Simulation summary

* zinc-blende boron monoarsenide, fluorine replacing arsenic (F_As), charge state +1, 1 unpaired electron, off-center F, free-carrier scattering neglected, defect concentration 1×10²⁰ cm⁻³: PBEsol (partly with r²SCAN force constants) + T-matrix and Boltzmann transport (remark: the same calculation in r2SCAN missed its lab check on dopants that give free carriers; leaves out scattering by the defect's spin or reorientation; from a small supercell, whose images affect the defect strongly) lattice contribution to thermal conductivity at 300 K including boundary scattering with Lb = 20 nm 14.6 W m-1 K-1, lattice contribution to thermal conductivity at 300 K including boundary scattering with Lb = 100 nm 29.1 W m-1 K-1, lattice contribution to thermal conductivity at 300 K including boundary scattering with Lb = 1000 nm 45.0 W m-1 K-1
* diamond (carbon), substitutional scandium (Sc_C), defect charge +1, concentration 1e20 cm⁻³, carrier-phonon scattering not included: HSE06 (partly with r²SCAN force constants) + T-matrix and Boltzmann transport (remark: the same calculation in r2SCAN missed its lab check on dopants that give free carriers; rough, as its electronic state depends on the k-points) lattice contribution to thermal conductivity at 300 K including boundary scattering with Lb = 20 nm 59.4 W m-1 K-1, lattice contribution to thermal conductivity at 300 K including boundary scattering with Lb = 100 nm 147 W m-1 K-1, lattice contribution to thermal conductivity at 300 K including boundary scattering with Lb = 1000 nm 264 W m-1 K-1
* wurtzite aluminium nitride in P6_3mc, cobalt replacing aluminum (Co_Al), neutral charge state, spin moment 4 μB, defect density 1×10²⁰ cm⁻³, orientationally averaged: HSE06 (partly with r²SCAN force constants) + T-matrix and Boltzmann transport (remark: the same calculation in r2SCAN missed its lab check; leaves out scattering by the defect's spin or reorientation) LTC at 300 K with the defect modelled solely by its mass difference ΔM 217 W m-1 K-1, lattice thermal conductivity κL at 300 K including only the force-constant perturbation of the defect 251 W m-1 K-1
* 3C-SiC in F-43m, Y on C's site, charge +3, Y relaxed off the site, no free-carrier scattering: PBEsol (partly with r²SCAN force constants) + T-matrix and Boltzmann transport (remark: the same calculation in r2SCAN missed its lab check on dopants that give free carriers; the defect's scattering is probably a little low; may not be converged in the phonon mesh; rough, as it's largely extrapolated to long waves; from a small supercell, whose images affect the defect strongly) κL at 300 K with 1 × 10²¹ defects/cm³ 44.3 W m-1 K-1
* zinc-blende GeSi, gold replacing silicon (Au_Si), ordered cell, defect charge -1, defect density 1e20 cm⁻³, scattering by free carriers not included: r²SCAN + T-matrix and Boltzmann transport (remark: this method missed its lab check on dopants that give free carriers; rough, as its electronic state depends on the k-points; the real, disordered material conducts heat much less well; sensitive to a small gap between the defect's levels) lattice contribution to thermal conductivity at 300 K including boundary scattering with Lb = 20 nm 6.60 W m-1 K-1, lattice contribution to thermal conductivity at 300 K including boundary scattering with Lb = 100 nm 11.5 W m-1 K-1, lattice contribution to thermal conductivity at 300 K including boundary scattering with Lb = 1000 nm 16.1 W m-1 K-1
* diamond cubic Si in Fd-3m, S on Si's site, charge +1, 1 unpaired electron, no free-carrier scattering: PBEsol (partly with r²SCAN force constants) + T-matrix and Boltzmann transport (remark: the same calculation in r2SCAN missed its lab check on dopants that give free carriers; leaves out scattering by the defect's spin or reorientation; rough, as it's largely extrapolated to long waves; from a small supercell, whose images affect the defect strongly) κL at 300 K with 1 × 10²¹ defects/cm³ 27.7 W m-1 K-1
* wurtzite beryllia, oxygen monovacancy (V_O), defect charge +2, concentration 1e20 cm⁻³, carrier-phonon scattering not included: HSE06 (partly with r²SCAN force constants) + T-matrix and Boltzmann transport (remark: the same calculation in r2SCAN missed its lab check on dopants that give free carriers; the defect's scattering is probably a little low; a lower structure may have been missed; this charge state may not be the stable one) phonon thermal conductivity normal to the c-axis at 300 K 167 W m-1 K-1, lattice thermal conductivity along the c axis at 300 K 171 W m-1 K-1
* β-gallia, silicon replacing gallium (Si_Ga), tetrahedral Ga site, q = +1, free-carrier scattering neglected, defect concentration 1 × 10²⁰ cm⁻³, lattice parameters b < c < a: HSE06 (partly with r²SCAN force constants) + T-matrix and Boltzmann transport (remark: the same calculation in r2SCAN missed its lab check on dopants that give free carriers; the defect's scattering is probably a little low) lattice thermal conductivity κ_lat in the [100] direction at 300 K 11.2 W m-1 K-1, b-axis lattice thermal conductivity κ_lat at 300 K 17.3 W m-1 K-1, lattice thermal conductivity perpendicular to the ab plane at 300 K 15.0 W m-1 K-1
* aluminium antimonide in F-43m, tellurium replacing antimony (Te_Sb), defect charge +1, concentration 1e20 cm⁻³, carrier-phonon scattering not included: r²SCAN + T-matrix and Boltzmann transport (remark: this method missed its lab check on dopants that give free carriers; the defect's scattering is probably a little low) lattice contribution to thermal conductivity at 300 K including boundary scattering with Lb = 20 nm 5.74 W m-1 K-1, lattice contribution to thermal conductivity at 300 K including boundary scattering with Lb = 100 nm 16.0 W m-1 K-1, lattice contribution to thermal conductivity at 300 K including boundary scattering with Lb = 1000 nm 36.6 W m-1 K-1
* IGZO in R3m, iron replacing indium (Fe_In), ordered structure, neutral defect, 5 unpaired electrons, directionally averaged: HSE06 (partly with r²SCAN force constants) + T-matrix and Boltzmann transport (remark: the same calculation in r2SCAN missed its lab check; leaves out scattering by the defect's spin or reorientation; the real, disordered material conducts heat much less well) phonon thermal conductivity at 300 K and a defect density of 1 × 10¹⁷ cm⁻³ 25.4 W m-1 K-1, κph (T = 300 K, n_def = 1 × 10¹⁸ cm⁻³) 25.4 W m-1 K-1, κL at 300 K with 1 × 10¹⁹ defects/cm³ 25.2 W m-1 K-1, lattice heat conductivity for 1 × 10²⁰ defects per cubic centimetre at 300 K 24.1 W m-1 K-1, κL at 300 K with 1 × 10²¹ defects/cm³ 18.7 W m-1 K-1
* cubic indium sesquioxide, nickel replacing indium (Ni_In), In position of site symmetry S6, defect charge +1, electron-phonon scattering not included: HSE06 (partly with r²SCAN force constants) + T-matrix and Boltzmann transport (remark: the same calculation in r2SCAN missed its lab check on dopants that give free carriers; the defect's scattering is probably a little low; the change in the bonds probably reaches beyond the atoms calculated) phonon thermal conductivity at 300 K and a defect density of 1 × 10¹⁷ cm⁻³ 12.8 W m-1 K-1, κph (T = 300 K, n_def = 1 × 10¹⁸ cm⁻³) 12.7 W m-1 K-1, κL at 300 K with 1 × 10¹⁹ defects/cm³ 12.7 W m-1 K-1, lattice heat conductivity for 1 × 10²⁰ defects per cubic centimetre at 300 K 11.9 W m-1 K-1, κL at 300 K with 1 × 10²¹ defects/cm³ 8.76 W m-1 K-1
* wurtzite gallium(III) nitride, fluorine replacing nitrogen (F_N), uncharged, F shifted off its lattice site, akin to an interstitial next to a vacancy, 1E20 defects per cm³, mean over directions: r²SCAN + T-matrix and Boltzmann transport (remark: this method missed its lab check; rough, as an atom is too loosely held to be harmonic) lattice contribution to thermal conductivity at 300 K including boundary scattering with Lb = 20 nm 15.7 W m-1 K-1, lattice contribution to thermal conductivity at 300 K including boundary scattering with Lb = 100 nm 31.1 W m-1 K-1, lattice contribution to thermal conductivity at 300 K including boundary scattering with Lb = 1000 nm 47.4 W m-1 K-1
* rutile germanium oxide in P4_2/mnm, sulfur replacing oxygen (S_O), uncharged defects at 1E20/cm3, mean over crystal directions: PBEsol (partly with r²SCAN force constants) + T-matrix and Boltzmann transport (remark: the same calculation in r2SCAN missed its lab check) LTC at 300 K with the defect modelled solely by its mass difference ΔM 43.8 W m-1 K-1, lattice thermal conductivity κL at 300 K including only the force-constant perturbation of the defect 36.3 W m-1 K-1
* w-indium(III) nitride, zinc replacing indium (Zn_In), -1 charge state, 1 × 10²⁰ defects per cm³, excluding scattering by free carriers, isotropic average: HSE06 (partly with r²SCAN force constants) + T-matrix and Boltzmann transport (remark: the same calculation in r2SCAN missed its lab check on dopants that give free carriers; the defect's scattering is probably a little low) lattice contribution to thermal conductivity at 300 K including boundary scattering with Lb = 20 nm 11.8 W m-1 K-1, lattice contribution to thermal conductivity at 300 K including boundary scattering with Lb = 100 nm 30.2 W m-1 K-1, lattice contribution to thermal conductivity at 300 K including boundary scattering with Lb = 1000 nm 63.9 W m-1 K-1
* zinc-blende gallium(III) antimonide, germanium replacing gallium (Ge_Ga), q = +1, no scattering by free electrons or holes: HSE06 (partly with r²SCAN force constants) + T-matrix and Boltzmann transport (remark: the same calculation in r2SCAN missed its lab check on dopants that give free carriers; the defect's scattering is probably a little low; the change in the bonds probably reaches beyond the atoms calculated) phonon thermal conductivity at 300 K and a defect density of 1 × 10¹⁷ cm⁻³ 40.8 W m-1 K-1, κph (T = 300 K, n_def = 1 × 10¹⁸ cm⁻³) 40.8 W m-1 K-1, κL at 300 K with 1 × 10¹⁹ defects/cm³ 40.5 W m-1 K-1, lattice heat conductivity for 1 × 10²⁰ defects per cubic centimetre at 300 K 38.6 W m-1 K-1, κL at 300 K with 1 × 10²¹ defects/cm³ 29.6 W m-1 K-1
* periclase (magnesia), zinc interstitial (Zn_i), defect charge +2, concentration 1e20 cm⁻³, carrier-phonon scattering not included: r²SCAN + T-matrix and Boltzmann transport (remark: this method missed its lab check on dopants that give free carriers; the defect's scattering is probably a little low) lattice thermal conductivity κL at 300 K with the defect modeled as a massless force-constant perturbation 32.6 W m-1 K-1
* zinc-blende indium(III) phosphide, scandium replacing indium (Sc_In), defect conc. 1E20/cm³, charge 0: HSE06 (partly with r²SCAN force constants) + T-matrix and Boltzmann transport (remark: the same calculation in r2SCAN missed its lab check) LTC at 300 K with the defect modelled solely by its mass difference ΔM 43.1 W m-1 K-1, lattice thermal conductivity κL at 300 K including only the force-constant perturbation of the defect 38.9 W m-1 K-1
* c-boron nitride, sodium replacing boron (Na_B), 1 × 10^20 defects per cm^3, each with charge +1 and 3 unpaired electrons, no phonon scattering by free carriers: PBEsol (partly with r²SCAN force constants) + T-matrix and Boltzmann transport (remark: the same calculation in r2SCAN missed its lab check on dopants that give free carriers; the defect's scattering is probably a little low; leaves out scattering by the defect's spin or reorientation; from a small supercell, whose images affect the defect strongly) lattice contribution to thermal conductivity at 300 K including boundary scattering with Lb = 20 nm 56.1 W m-1 K-1, lattice contribution to thermal conductivity at 300 K including boundary scattering with Lb = 100 nm 133 W m-1 K-1, lattice contribution to thermal conductivity at 300 K including boundary scattering with Lb = 1000 nm 224 W m-1 K-1
* rutile stannic oxide, boron replacing tin (B_Sn), q = -1, B relaxed off-site to a vacancy–interstitial-like geometry, no electron–phonon scattering, defect density 1e20 cm⁻³, isotropic average: r²SCAN + T-matrix and Boltzmann transport (remark: this method missed its lab check on dopants that give free carriers; the defect's scattering is probably a little low) lattice thermal conductivity κL at 300 K including only the force-constant perturbation of the defect 26.6 W m-1 K-1
* monoclinic hafnium dioxide, indium replacing hafnium (In_Hf), -1 charge state, 1 × 10²⁰ defects per cm³, excluding scattering by free carriers, isotropic average: PBEsol (partly with r²SCAN force constants) + T-matrix and Boltzmann transport (remark: the same calculation in r2SCAN missed its lab check on dopants that give free carriers; the host's anharmonic force constants fit less well than usual) LTC at 300 K with the defect modelled solely by its mass difference ΔM 12.8 W m-1 K-1
* beta-trisilicon tetranitride in P6_3/m, yttrium replacing silicon (Y_Si), -1 charge state, excluding phonon scattering by free carriers, isotropic average: r²SCAN + T-matrix and Boltzmann transport (remark: this method missed its lab check on dopants that give free carriers; the defect's scattering is probably a little low; rough, as it's largely extrapolated to long waves; this method makes the pure crystal's conductivity far too high) κL at 300 K with 1 × 10²¹ defects/cm³ 17.7 W m-1 K-1
* corundum (aluminium oxide), nitrogen replacing oxygen (N_O), charge state 0, 1 unpaired electron, isotropic average: PBEsol (partly with r²SCAN force constants) + T-matrix and Boltzmann transport (remark: the same calculation in r2SCAN missed its lab check; leaves out scattering by the defect's spin or reorientation) phonon thermal conductivity at 300 K and a defect density of 1 × 10¹⁷ cm⁻³ 36.5 W m-1 K-1, κph (T = 300 K, n_def = 1 × 10¹⁸ cm⁻³) 36.4 W m-1 K-1, κL at 300 K with 1 × 10¹⁹ defects/cm³ 36.3 W m-1 K-1, lattice heat conductivity for 1 × 10²⁰ defects per cubic centimetre at 300 K 35.3 W m-1 K-1, κL at 300 K with 1 × 10²¹ defects/cm³ 29.3 W m-1 K-1